Calculated properties

Compound  Space group  Case  Theory  Result
In3NPSb  Cm  neutral In vacancy (site 5 of 6), 36-atom cell  HSE06  density of states within about 0.4 eV of the Fermi energy 0.073 states/eV per atom
barium lanthanum selenide BaLa2Se3  P-3m1  neutral antisite barium on the lanthanum sublattice (Ba_La), 24-atom host supercell  HSE06  density of states within about 0.4 eV of the Fermi energy 0.319 states/eV per atom
Hf2RuAl3  R-3m  neutral Al-on-Ru antisite, 24-atom cell  r²SCAN  density of states within about 0.4 eV of the Fermi energy 0.633 states/eV per atom
Zr-Al-Sn compound Zr10AlSn5  Amm2  large pair separation  r²SCAN  density of states within about 0.4 eV of the Fermi energy 0.564 states/eV per atom; pair interaction energy E_int (negative values indicate attraction) 0.034 eV